First-principles data

compound, symmetry, case, lab value, functional, result
Na2AgAsSeS3, Cm, -, -, DFT-HSE06, computed minimum direct energy gap 1.804 eV; median energy of optical transitions 5.577 eV
Ca2PtO4, Cmmm, -, -, DFT-PBEsol, computed minimum direct energy gap 1.562 eV
BaSrGa4O8, P1, on the lattice of BaSrAl4O8, -, DFT-HSE06, computed minimum direct energy gap 4.969 eV
C12H8O4S4, C2221, -2.4% biaxial strain in the (001) plane, -, sX-LDA, computed minimum direct energy gap 2.004 eV
SbAs3Se6, P21/m, -, -, evGW@r2SCAN, computed minimum direct energy gap 1.152 eV
BeCu2GeSe4, I-4, -, -, DFT-HSE06, computed minimum direct energy gap 1.607 eV
BaTeCl6, C2, -, -, DD-r2SCANH, computed minimum direct energy gap 3.686 eV
strontium nickelate, P63mc, -0.75% biaxial strain in the (11-20) plane, -, DFT-r2SCAN, computed minimum direct energy gap 1.803 eV
C6H3I3, P212121, at 4.5 GPa, -, rVV10, computed minimum direct energy gap 2.342 eV
Zn4Hg2Cd2SeS7, Pm, +3% shear strain between [010] and [001], -, DFT-HSE06, computed minimum direct energy gap 1.725 eV
BeHgZnS3, Imm2, -, -, DFT-HSE06, computed minimum direct energy gap 2.357 eV; median energy of optical transitions 7.182 eV
BaCa3O4, Cmmm, at 3 GPa, -, PBEsol+D3, computed minimum direct energy gap 2.679 eV
C28H20N2O2S2, P21/c, -, -, r2SCAN+rVV10, computed minimum direct energy gap 1.444 eV
PbGeSi4N8, I-4, -, -, DFT-HSE06, computed minimum direct energy gap 3.617 eV; orientationally averaged effective hole mass (harmonic average) 1.438 m₀
SnZrPb2O6, P4/mmm, -, -, DFT-HSE06, computed minimum direct energy gap 3.588 eV; median energy of optical transitions 7.199 eV
WO3, P-421m, -, "WO3 (P21/c): smallest direct gap = 3.5 eV (direct optical gap, photoelectrochemical)", HSE06@PBE, computed minimum direct energy gap 2.697 eV